First-principles data

Q: What does DFT (LDA) give for FePt2Zn (P4/mmm) (-1.2% biaxial strain in the (001) plane)?
A: The average volume per atom is 13 Å³/atom.

Q: What does HSE06+D3(BJ) give for VReSe4 (Cm, monoclinic) (P = 6 GPa)?
A: The density of states within about 0.2 eV of the Fermi energy is 0.229 states/eV per atom.

Task: estimate the PET-OMat-S (machine-learned potential) result for Zr3Fe2Au (P4/mmm, tetragonal) (remark: without LO-TO splitting).
Answer: highest Γ-point phonon frequency 222 1/cm

Task: estimate the HSEsol result for ordered Mg0.25Cd0.75Se0.75Te0.25 (Amm2, orthorhombic).
Answer: calculated lowest direct bandgap 1.442 eV and direction-averaged hole mass m_h (harmonic mean) 0.286 mₑ

Task: estimate the DFT-r2SCAN result for ordered LaSb0.8As0.2 (Immm, orthorhombic).
Answer: E_f -1.6 eV/atom

Task: estimate the DFT (LDA) result for BaBiSeS (R3m, rhombohedral) (at the lattice parameters of CaBiSeS).
Answer: calculated bandgap 0.0 eV

Q: What does N12 give for NaLaZr2O6 (R3) (remark: doubtful: it includes the strain energy of another functional's geometry)?
A: The E_f is -3.2 eV/atom.

Task: estimate the sX-LDA result for a sheet of Pb2SeTe.
Answer: calculated bandgap 1.2 eV

Task: estimate the DFT-r2SCAN result for B1 SnC.
Answer: calculated bandgap 0.0 eV

Task: estimate the DFT-HSE06 result for Pt3CuAl2 (P3m1, trigonal).
Answer: average volume per atom 15 Å³/atom

Q: What does DFT-HSE06 give for La6YSe8 (Fm-3m)?
A: The compression modulus is 64 GPa.

Q: What does BEEF-vdW give for Co4Pd3Ni3 (P3m1, trigonal) (uniaxially strained by +1% along [11-20])?
A: The magnetization M is 1.0 Bohr magnetons per atom.

Task: estimate the r²SCAN+D3(BJ) result for C4H4N8O2 (P21/c, monoclinic) (uniaxially strained by -2.4% along [001]).
Answer: m_e* 4.30 mₑ

Task: estimate the DFT-PBEsol result for Pt2NiPdGe2 (P-4m2, tetragonal).
Answer: E_f -0.4 eV/atom

Task: estimate the DFT (LDA) result for Na3VTe4 (P-43m, cubic) (at the lattice parameters of Ag3VTe4).
Answer: calculated bandgap 0.7 eV

Task: estimate the r²SCAN+SOC result for FePt3 (I4/mmm, tetragonal) (under biaxial strain of -1.5% in the (001) plane).
Answer: magnetization M 1.0 Bohr magnetons per atom
In experiments on unstrained FePt3 (disordered, Fm-3m), the saturation moment per atom is 1 μB (disordered by plastic deformation, 24.9 at.% Fe).